* non-crystalline In–Ga–Zn oxide with [In]:[Ga]:[Zn] = 1:1:4, Zn atom (with a share of the trapped electrons; neighbours O at 1.93 and 2.03 Å; nearest metal Zn at 2.42 Å; 1.53 Å from the defect) at an O vacancy (charge 0; the missing O was bonded to 1 In and 3 Zn; nearest metals Zn at 1.5 Å, Zn at 1.7 Å, Zn at 1.8 Å, In at 2.3 Å and Zn at 3.3 Å): r2SCAN meta-GGA (remark: not checked against measurements; a learned potential made the glass; with the core hole its sign may differ) initial-state Zn 1s binding-energy shift (relative to its element's mean in the defect-free film) 1.50 eV, initial-state Zn 1s binding-energy shift (relative to the same atom without the defect) 1.51 eV
* amorphous oxide of In and Zn in the atomic ratio 1:5, Zn atom (bonded to 4 O; 3.45 Å from the defect) at interstitial H (charge -1; as H on metal; nearest metals Zn at 1.6 Å, Zn at 1.7 Å, Zn at 2.4 Å, Zn at 2.6 Å and Zn at 3.1 Å): r2SCAN meta-GGA (remark: not checked against measurements; a learned potential made the glass; usually not the lowest form at this charge; without the cell's charged background, about 0.2 eV higher per unit of positive charge; with the core hole its sign may differ) initial-state Zn 1s binding-energy shift (relative to its element's mean in the defect-free film) -0.44 eV, initial-state Zn 1s binding-energy shift (relative to the same atom without the defect) 0.08 eV
* non-crystalline In–Ga–Zn oxide with [In]:[Ga]:[Zn] = 1:3:6, Zn atom (bonded to 5 O; 3.54 Å from the defect) at an O vacancy (charge 0; the missing O was bonded to 1 In, 1 Ga and 2 Zn; nearest metals Ga at 1.7 Å, Zn at 1.7 Å, Zn at 1.9 Å, In at 2.8 Å and Ga at 3.5 Å): r2SCAN meta-GGA (remark: not checked against measurements; a learned potential made the glass; with the core hole its sign may differ) initial-state Zn 1s binding-energy shift (relative to its element's mean in the defect-free film) 0.14 eV, initial-state Zn 1s binding-energy shift (relative to the same atom without the defect) 0.04 eV
* amorphous InGaZnO4, Zn atom (bonded to 4 O and 1 H; to 4 O without the defect; 1.88 Å from the defect) at an O vacancy holding one H (charge -1; as H on metal; the missing O was bonded to 1 In, 1 Ga and 1 Zn; nearest metals Ga at 1.8 Å, Zn at 2.1 Å, In at 2.6 Å, Zn at 2.7 Å and Zn at 3.3 Å): r2SCAN meta-GGA (remark: not checked against measurements; a learned potential made the glass; it may ionize in a larger cell; metals trap two of the electrons, and in HSE06 such forms are almost never as stable as charge +1; includes a lasting rearrangement of the glass; without the cell's charged background, about 0.2 eV higher per unit of positive charge; with the core hole its sign may differ) initial-state Zn 1s binding-energy shift (relative to its element's mean in the defect-free film) 0.26 eV, initial-state Zn 1s binding-energy shift (relative to the same atom without the defect) 0.24 eV
* amorphous In-Ga-Zn oxide (In:Ga:Zn = 2:1:1), Zn atom (bonded to 5 O; to 4 O without the defect; 3.79 Å from the defect) at an O vacancy (charge 0; the missing O was bonded to 3 In and 1 Zn; nearest metals Zn at 1.7 Å, In at 2.1 Å, In at 2.1 Å, In at 2.6 Å and In at 3.5 Å): r2SCAN meta-GGA (remark: not checked against measurements; a learned potential made the glass; with the core hole its sign may differ) initial-state Zn 1s binding-energy shift (relative to its element's mean in the defect-free film) -0.11 eV, initial-state Zn 1s binding-energy shift (relative to the same atom without the defect) -0.27 eV
* non-crystalline In–Ga–Zn oxide with [In]:[Ga]:[Zn] = 3:2:1, Zn atom (bonded to 4 O and 1 H; to 4 O without the defect; 2.19 Å from the defect) at an O vacancy holding two H (charge +2; as one H on metal and a hydroxyl; the missing O was bonded to 2 In, 1 Ga and 1 Zn; nearest metals Ga at 1.9 Å, Zn at 2.4 Å, In at 2.7 Å, In at 3.0 Å and In at 3.7 Å): r2SCAN meta-GGA (remark: not checked against measurements; a learned potential made the glass; without the cell's charged background, about 0.2 eV higher per unit of positive charge; with the core hole its sign may differ) initial-state Zn 1s binding-energy shift (relative to its element's mean in the defect-free film) 0.82 eV, initial-state Zn 1s binding-energy shift (relative to the same atom without the defect) 0.57 eV
* non-crystalline In–Ga–Zn oxide with [In]:[Ga]:[Zn] = 5:1:3, Zn atom (bonded to 4 O; 3.89 Å from the defect) at an O vacancy (charge 0; the missing O was bonded to 2 In, 1 Ga and 1 Zn; nearest metals In at 1.6 Å, In at 2.0 Å, Zn at 2.5 Å, Ga at 2.8 Å and Zn at 3.6 Å): r2SCAN meta-GGA (remark: not checked against measurements; a learned potential made the glass; with the core hole its sign may differ) initial-state Zn 1s binding-energy shift (relative to its element's mean in the defect-free film) 0.06 eV, initial-state Zn 1s binding-energy shift (relative to the same atom without the defect) -0.12 eV
* non-crystalline In–Ga–Zn oxide with [In]:[Ga]:[Zn] = 2:2:1, Zn atom (bonded to 5 O; 2.51 Å from the defect) at interstitial H (charge -1; as a hydroxyl; nearest metals Zn at 2.5 Å, In at 2.6 Å, In at 2.6 Å, Zn at 2.9 Å and Ga at 3.0 Å): r2SCAN meta-GGA (remark: not checked against measurements; a learned potential made the glass; metals trap two of the electrons, and in HSE06 such forms are almost never as stable as charge +1; includes a lasting rearrangement of the glass; without the cell's charged background, about 0.2 eV higher per unit of positive charge; with the core hole its sign may differ) initial-state Zn 1s binding-energy shift (relative to its element's mean in the defect-free film) -0.10 eV, initial-state Zn 1s binding-energy shift (relative to the same atom without the defect) -0.11 eV
* non-crystalline In–Ga–Zn oxide with [In]:[Ga]:[Zn] = 4:2:3, Zn atom (bonded to 4 O; 3.28 Å from the defect) at an O vacancy holding two H (charge +2; as one H on metal and a hydroxyl; the missing O was bonded to 4 In; nearest metals In at 2.1 Å, In at 2.3 Å, In at 2.6 Å, In at 2.6 Å and In at 3.3 Å): r2SCAN meta-GGA (remark: not checked against measurements; a learned potential made the glass; without the cell's charged background, about 0.2 eV higher per unit of positive charge; with the core hole its sign may differ) initial-state Zn 1s binding-energy shift (relative to its element's mean in the defect-free film) 0.04 eV, initial-state Zn 1s binding-energy shift (relative to the same atom without the defect) -0.03 eV
* amorphous In-Ga-Zn oxide (In:Ga:Zn = 1:1:2), Zn atom (bonded to 4 O; 3.35 Å from the defect) at interstitial H (charge +1; as a hydroxyl; nearest metals Zn at 2.5 Å, Zn at 2.6 Å, In at 2.8 Å, Zn at 2.8 Å and Zn at 2.9 Å): r2SCAN meta-GGA (remark: not checked against measurements; a learned potential made the glass; without the cell's charged background, about 0.2 eV higher per unit of positive charge; with the core hole its sign may differ) initial-state Zn 1s binding-energy shift (relative to its element's mean in the defect-free film) 0.06 eV, initial-state Zn 1s binding-energy shift (relative to the same atom without the defect) -0.03 eV
* non-crystalline In–Ga–Zn oxide with [In]:[Ga]:[Zn] = 5:1:6, Zn atom (bonded to 5 O; to 4 O without the defect; 2.34 Å from the defect) at an O vacancy holding one H (charge -1; as H on metal; the missing O was bonded to 2 In and 2 Zn; nearest metals Zn at 1.8 Å, In at 2.0 Å, Zn at 2.3 Å, In at 2.7 Å and In at 3.7 Å): r2SCAN meta-GGA (remark: not checked against measurements; a learned potential made the glass; it may ionize in a larger cell; metals trap two of the electrons, and in HSE06 such forms are almost never as stable as charge +1; without the cell's charged background, about 0.2 eV higher per unit of positive charge; with the core hole its sign may differ) initial-state Zn 1s binding-energy shift (relative to its element's mean in the defect-free film) 0.08 eV, initial-state Zn 1s binding-energy shift (relative to the same atom without the defect) -0.13 eV
* amorphous In-Zn oxide (In:Zn = 1:3), Zn atom (bonded to 4 O; 2.64 Å from the defect) at interstitial H (charge +1; as a hydroxyl; nearest metals Zn at 2.5 Å, In at 2.6 Å, Zn at 2.6 Å, Zn at 2.6 Å and Zn at 2.6 Å): r2SCAN meta-GGA (remark: not checked against measurements; a learned potential made the glass; without the cell's charged background, about 0.2 eV higher per unit of positive charge; with the core hole its sign may differ) initial-state Zn 1s binding-energy shift (relative to its element's mean in the defect-free film) -0.05 eV, initial-state Zn 1s binding-energy shift (relative to the same atom without the defect) 0.07 eV
* amorphous Ga-Zn oxide (Ga:Zn = 1:1), Zn atom (bonded to 4 O; 2.64 Å from the defect) at interstitial H (charge +1; as a hydroxyl; nearest metals Ga at 2.2 Å, Zn at 2.4 Å, Zn at 2.5 Å, Zn at 2.6 Å and Ga at 2.7 Å): r2SCAN meta-GGA (remark: not checked against measurements; a learned potential made the glass; without the cell's charged background, about 0.2 eV higher per unit of positive charge; with the core hole its sign may differ) initial-state Zn 1s binding-energy shift (relative to its element's mean in the defect-free film) 0.41 eV, initial-state Zn 1s binding-energy shift (relative to the same atom without the defect) 0.28 eV
* non-crystalline In–Ga–Zn oxide with [In]:[Ga]:[Zn] = 3:1:1, Zn atom (bonded to 4 O; 3.71 Å from the defect) at an O vacancy holding one H (charge -1; as H on metal; the missing O was bonded to 3 In and 1 Ga; nearest metals Ga at 1.7 Å, In at 2.4 Å, In at 2.6 Å, In at 2.9 Å and In at 3.4 Å): r2SCAN meta-GGA (remark: not checked against measurements; a learned potential made the glass; it may ionize in a larger cell; metals trap two of the electrons, and in HSE06 such forms are almost never as stable as charge +1; includes a lasting rearrangement of the glass; without the cell's charged background, about 0.2 eV higher per unit of positive charge; with the core hole its sign may differ) initial-state Zn 1s binding-energy shift (relative to its element's mean in the defect-free film) 0.10 eV, initial-state Zn 1s binding-energy shift (relative to the same atom without the defect) -0.02 eV
* amorphous oxide of Ga and Zn in the atomic ratio 1:2, Zn atom (bonded to 4 O; 2.51 Å from the defect) at interstitial H (charge +1; as a hydroxyl; nearest metals Ga at 2.4 Å, Zn at 2.5 Å, Zn at 2.6 Å, Ga at 2.8 Å and Zn at 3.1 Å): r2SCAN meta-GGA (remark: not checked against measurements; a learned potential made the glass; without the cell's charged background, about 0.2 eV higher per unit of positive charge; with the core hole its sign may differ) initial-state Zn 1s binding-energy shift (relative to its element's mean in the defect-free film) 0.53 eV, initial-state Zn 1s binding-energy shift (relative to the same atom without the defect) 0.47 eV
* amorphous oxide of In and Zn in the atomic ratio 1:2, Zn atom (neighbours O at 1.94, 2.00 and 2.03 Å; H at 1.61 Å; nearest metal Zn at 2.71 Å; 1.61 Å from the defect) at an O vacancy holding one H (charge +1; as H on metal; the missing O was bonded to 1 In and 3 Zn; nearest metals Zn at 1.6 Å, Zn at 2.3 Å, In at 2.3 Å, Zn at 2.9 Å and Zn at 3.6 Å): r2SCAN meta-GGA (remark: not checked against measurements; a learned potential made the glass; includes a lasting rearrangement of the glass; without the cell's charged background, about 0.2 eV higher per unit of positive charge; with the core hole its sign may differ) initial-state Zn 1s binding-energy shift (relative to its element's mean in the defect-free film) 0.56 eV, initial-state Zn 1s binding-energy shift (relative to the same atom without the defect) 0.44 eV
* amorphous oxide of Ga and Zn in the atomic ratio 1:5, Zn atom (bonded to 4 O; 2.80 Å from the defect) at interstitial H (charge +1; as a hydroxyl; nearest metals Zn at 2.4 Å, Zn at 2.6 Å, Zn at 2.6 Å, Zn at 2.6 Å and Zn at 2.7 Å): r2SCAN meta-GGA (remark: not checked against measurements; a learned potential made the glass; without the cell's charged background, about 0.2 eV higher per unit of positive charge; with the core hole its sign may differ) initial-state Zn 1s binding-energy shift (relative to its element's mean in the defect-free film) 0.24 eV, initial-state Zn 1s binding-energy shift (relative to the same atom without the defect) 0.08 eV
* amorphous oxide of In and Zn in the atomic ratio 5:1, Zn atom (neighbours O at 1.93, 1.95 and 1.95 Å; H at 1.71 Å; nearest metal In at 2.92 Å; 1.71 Å from the defect) at an O vacancy holding one H (charge +1; as H on metal; the missing O was bonded to 1 In and 2 Zn; nearest metals In at 1.8 Å, Zn at 2.1 Å, Zn at 2.7 Å, In at 3.6 Å and In at 3.6 Å): r2SCAN meta-GGA (remark: not checked against measurements; a learned potential made the glass; without the cell's charged background, about 0.2 eV higher per unit of positive charge; with the core hole its sign may differ) initial-state Zn 1s binding-energy shift (relative to its element's mean in the defect-free film) 0.76 eV, initial-state Zn 1s binding-energy shift (relative to the same atom without the defect) 0.87 eV
* non-crystalline In–Ga–Zn oxide with [In]:[Ga]:[Zn] = 2:1:2, Zn atom (bonded to 5 O; to 4 O without the defect; 3.49 Å from the defect) at an O vacancy (charge 0; the missing O was bonded to 1 In and 2 Ga; nearest metals Ga at 1.6 Å, Ga at 1.6 Å, In at 2.7 Å, Ga at 3.2 Å and Zn at 3.3 Å): r2SCAN meta-GGA (remark: not checked against measurements; a learned potential made the glass; with the core hole its sign may differ) initial-state Zn 1s binding-energy shift (relative to its element's mean in the defect-free film) 0.09 eV, initial-state Zn 1s binding-energy shift (relative to the same atom without the defect) -0.05 eV
* amorphous In-Ga-Zn oxide (In:Ga:Zn = 1:3:2), Zn atom (bonded to 5 O; to 6 O without the defect; 2.10 Å from the defect) at an O vacancy holding two H (charge +2; as one H on metal and a hydroxyl; the missing O was bonded to 1 Ga and 3 Zn; nearest metals Ga at 1.7 Å, Zn at 2.1 Å, Zn at 2.2 Å, Zn at 2.7 Å and Ga at 3.0 Å): r2SCAN meta-GGA (remark: not checked against measurements; a learned potential made the glass; includes a lasting rearrangement of the glass; without the cell's charged background, about 0.2 eV higher per unit of positive charge; with the core hole its sign may differ) initial-state Zn 1s binding-energy shift (relative to its element's mean in the defect-free film) 0.05 eV, initial-state Zn 1s binding-energy shift (relative to the same atom without the defect) 0.52 eV